Computed values

## GeH3K (Pnma), temperature: 300
Boltzmann equation in PET-MAD, on a structure that the potential relaxed and DFT didn't results
avg. phonon linewidth/frequency (300 K, BTE, ML potential): 13.76 %

## K3O14V5 (P31m), temperature: 300
Boltzmann equation in PET-MAD, on a structure that the potential relaxed and DFT didn't results
avg. phonon linewidth/frequency (300 K, BTE, ML potential): 11.15 %

## Cs2Cd3SnTe6 (C2/c), temperature: 300
Boltzmann equation in PET-MAD, on a structure that the potential relaxed and DFT didn't results
avg. phonon linewidth/frequency (300 K, BTE, ML potential): 14.13 %

## Ba3C2Si4 (Ibam), temperature: 300
Boltzmann equation in PET-MAD, on a structure that the potential relaxed and DFT didn't results
avg. phonon linewidth/frequency (300 K, BTE, ML potential): 14.19 %

## Al2AuCuTe4 (I-4), temperature: 300
Boltzmann equation in PET-MAD, on a structure that the potential relaxed and DFT didn't results
avg. phonon linewidth/frequency (300 K, BTE, ML potential): 9.44 %

## Ba2Br5Cs (Cmcm), temperature: 300
Boltzmann equation in PET-MAD, on a structure that the potential relaxed and DFT didn't results
avg. phonon linewidth/frequency (300 K, BTE, ML potential): 6.56 %

## AgKTe (P63/mmc), temperature: 300
Boltzmann equation in PET-MAD, on a structure that the potential relaxed and DFT didn't results
avg. phonon linewidth/frequency (300 K, BTE, ML potential): 5.20 %

## FLi2O2V (P-3m1), temperature: 300
Boltzmann equation in PET-OMat, on a structure that the potential relaxed and DFT didn't results
avg. phonon linewidth/frequency (300 K, BTE, ML potential): 8.21 %

## CaMo2O7 (P21), temperature: 300
Boltzmann equation in PET-MAD, on a structure that the potential relaxed and DFT didn't results
avg. phonon linewidth/frequency (300 K, BTE, ML potential): 20.03 %

## NiGe5As4 (I-4), temperature: 300
Boltzmann equation in PET-MAD, on a structure that the potential relaxed and DFT didn't results
avg. phonon linewidth/frequency (300 K, BTE, ML potential): 0.80 %
relative weight of the Wigner coherence term in κ_lat at 300 K (BTE with an ML interatomic potential): 1.24 %
fraction of the scattering of heat-carrying phonons arising from four-phonon (4ph) processes at 300 K in a Boltzmann transport calculation with a machine learning interatomic potential (MLIP): 8.4 %
MFP below which phonons contribute 50% of κ_lat at 300 K (ML potential, BTE): 80.4 nm

## Br3GeNa (R3c), temperature: 300
Boltzmann equation in PET-MAD, on a structure that the potential relaxed and DFT didn't results
avg. phonon linewidth/frequency (300 K, BTE, ML potential): 10.20 %

## AgAuMgSnTe4 (I-4), temperature: 300
Boltzmann equation in PET-MAD, on a structure that the potential relaxed and DFT didn't results
avg. phonon linewidth/frequency (300 K, BTE, ML potential): 28.63 %